Computed values

amorphous InGaZnO_x (In/Ga/Zn molar ratio 10/1/1), 11 O atoms (those within 4 Å of the defect) at an O vacancy (charge 0; the missing O was bonded to 3 In and 1 Zn; nearest metals In at 2.1 Å, In at 2.1 Å, Zn at 2.6 Å, In at 2.9 Å and Zn at 3.7 Å) / DFT (r2SCAN) (remark: not checked against measurements; a learned potential made the glass) / mean initial-state ΔE_B(O 1s) relative to the same atoms with no defect -0.05 eV
indium zinc oxide (amorphous, 2 In per 1 Zn), 12 O atoms (those within 4 Å of the defect) at an O vacancy (charge 0; the missing O was bonded to 3 In and 1 Zn; nearest metals Zn at 1.8 Å, In at 1.8 Å, In at 2.5 Å, In at 2.7 Å and Zn at 3.8 Å) / DFT (r2SCAN) (remark: not checked against measurements; a learned potential made the glass) / mean initial-state ΔE_B(O 1s) relative to the same atoms with no defect -0.10 eV